DFT results

1. Si, (B_Si + Coᵢ) complex, defect charge 0, total spin 1, approximate point group C3v: DD-PBE0 on HSE06 geometries sum of B atomic spin populations 0.08 electrons, sum of Co atomic spin populations 1.58 electrons, sum of Si atomic spin populations 0.34 electrons
2. 4H-SiC (P6₃mc), (B_Si + V_C) complex, 4H polytype, C(h) and Si(k) sites, q = 0, S = 1/2, symmetry ~Cs: DD-PBE0 on HSE06 geometries sum of B atomic spin populations 0.00 electrons, sum of C atomic spin populations 0.26 electrons, sum of Si atomic spin populations 0.73 electrons
3. α-quartz SiO₂, (B_Si + P_Si) complex, charge state +1, total spin 1/2, approximate point group C1: DD-PBE0 on HSE06 geometries sum of B atomic spin populations -0.02 electrons, sum of O atomic spin populations 1.03 electrons, sum of P atomic spin populations 0.00 electrons, sum of Si atomic spin populations 0.00 electrons
4. GaN, (B_Ga + Nᵢ) complex, Q = 0, S = 1/2, point group ~Cs: HSE06 hybrid DFT sum of B atomic spin populations 0.00 electrons, sum of Ga atomic spin populations 0.05 electrons, sum of N atomic spin populations 0.95 electrons
5. monoclinic HfO₂ (P2₁/c), Bᵢ, charge state -2, total spin 1/2, approximate point group C1: DD-PBE0 on HSE06 geometries (remark: this charge is never the stable one) sum of B atomic spin populations 0.44 electrons, sum of Hf atomic spin populations 0.26 electrons, sum of O atomic spin populations 0.30 electrons
6. β-Si₃N₄, (B_Si + C_N) complex, net charge -1, electron spin 1/2, host N site with 3 bonds to Si averaging 1.73 Å, symmetry close to Cs: HSE06 hybrid DFT sum of B atomic spin populations 0.00 electrons, sum of C atomic spin populations 0.74 electrons, sum of N atomic spin populations 0.20 electrons, sum of Si atomic spin populations 0.06 electrons
7. zinc-blende SiGe (F4̄3m), (B_Ge + V_Si) complex, ordered alloy, q = 0, S = 1/2, near-Cs symmetry: DD-PBE0 on HSE06 geometries sum of B atomic spin populations 0.00 electrons, sum of Ge atomic spin populations 0.68 electrons, sum of Si atomic spin populations 0.32 electrons
8. MgO, B_Mg, q = 0, S = 1/2, approximately C_3v symmetry: PBEsol on HSE06 geometries sum of B atomic spin populations 0.55 electrons, sum of Mg atomic spin populations 0.13 electrons, sum of O atomic spin populations 0.32 electrons
9. C (Fd3̄m), (B_C + V_C) complex, defect charge -1, total spin 1, approximate point group C3v: PBEsol on HSE06 geometries sum of B atomic spin populations -0.03 electrons, sum of C atomic spin populations 2.03 electrons
10. h-BN (P6₃/mmc), V_N, at the experimental lattice constants, 0 charge state, spin-1/2, near-Cs symmetry: PBEsol on HSE06 geometries sum of B atomic spin populations 0.85 electrons, sum of N atomic spin populations 0.15 electrons